According to r²SCAN+rVV10, the reaction Cl* + H* → HCl(g) (recombinative desorption) at the two atoms of one dimer (Si-Cl and Si-H) on otherwise H-covered Si (001)-2×1 surface with −3.0% in-plane lattice strain (2.22 nm² surface cell) (remark: this method missed its lab check on barriers; the saddle may be that of another motion) has a forward reaction barrier, E_a,fwd of 2.78 eV, a backward barrier from the adsorbed products of 0.02 eV and a max(E_j − E_i) over all states i and later states j of the reaction path, including the desorbed state of 3.05 eV.
According to ωB97M-V//r²SCAN+rVV10 with a CCSD(T) cluster correction, the reaction O-H* + SiMe3(NMe2) → O-SiMe3* + HNMe2 (first ligand exchange) on α-cristobalite SiO2(101) with single silanols (one OH per surface Si) at 4.9 per nm² (1.63 nm² surface cell) (remark: r2SCAN+rVV10 missed its lab check on barriers) has an energy barrier measured from the adsorbed state of 0.56 eV, a transition-state energy relative to the separated reactants of -0.42 eV, a backward barrier from the adsorbed products of 1.35 eV and a max(E_j − E_i) over all states i and later states j of the reaction path, including the desorbed state of 0.77 eV.
At the RPBE//r²SCAN+rVV10 level, the reaction SiHCl2* → SiCl2* + H* (decomposition of an adsorbed fragment; the group's H moves to a surface Ge atom that is two bonds from its site, and its Si atom bonds to a surface Ge atom that is three or more bonds from its site) at the two atoms of one dimer (Ge-SiHCl2 and Ge-H) on Ge-terminated Si(001)-(2×1), clean apart from the reaction site, with Ge as the top atomic layer (2.36 nm² surface cell) (remark: r2SCAN+rVV10 missed its lab check on barriers; a bare dimer is flat rather than buckled in some state; a lower path may exist; a spin crossing wasn't calculated; its electronic state is in doubt) shows a forward reaction barrier, E_a,fwd of 1.67 eV and a reverse barrier from an intermediate of 0.32 eV.
According to rev-vdW-DF2//r²SCAN+rVV10, the etch step (*N)2SiF2 + HCl(g) → (*N)SiClF2 + *NH (HCl breaking the Si-N back bond; once the site has reacted with 1 HF) on non-crystalline Si3N4 with surface concentrations [NH2] = 4.3 nm⁻² and [NH] = 4.3 nm⁻² (fourfold-coordinated Si, initially 1.59/1.61 Å from its F neighbors and 1.73/1.75 Å from its N neighbors, 1.73 Å bond dissociates, 1.16 nm² simulation cell) (remark: r2SCAN+rVV10 missed its lab check on barriers; its edge-sharing tetrahedra may be unusually reactive; one patch of a glass that a learned potential made; one site of one small amorphous model; the surface is metastable, as it has a lower form) has an activation energy E_a with respect to the adsorbed reactant state of 1.18 eV, a transition-state energy relative to the separated reactants of 0.84 eV, a reverse barrier of 0.10 eV and an overall activation energy (maximum energy increase from any state to any subsequent state) of 1.18 eV.